Calculated properties

Compound & Symmetry & Case & Functional & Remark & Strontium-87 hyperfine tensor eigenvalue closest to zero [MHz] & Strontium-87 hyperfine tensor eigenvalue with the middle absolute value [MHz] & Principal HFCC A(⁸⁷Sr), greatest in magnitude [MHz] \\
\hline
ordered Hf$_{0.5}$Zr$_{0.5}$O$_2$ & Pc, #7 & nearest-neighbor Sr$_{Hf}$–V$_{O}$ pair, polar orthorhombic phase, Hf and Zr in alternate (001) planes, charge +1, spin 1/2, on the O site with 2 Hf and 1 Zr at a mean 2.11 Å, about C1 symmetry, nucleus: Sr with 7 O at 2.30 to 2.72 Å, part of the defect, 2.65 Å from the atom with the most spin & hybrid DFT (HSE06) & this charge is never the stable one; the isotropic part lacks core polarization & -0.42 & -0.44 & -5.46 \\
antiferrodistortive strontium titanate & - & Re$_{Ti}$, charge +2, spin 1/2, about C1 symmetry, nucleus: Sr with 12 O at 2.64 to 2.94 Å, 3.43 Å from the atom with the most spin & hybrid DFT (HSE06) & some of the distortion may be the host's own; the isotropic part lacks core polarization & -0.33 & -0.41 & -0.77 \\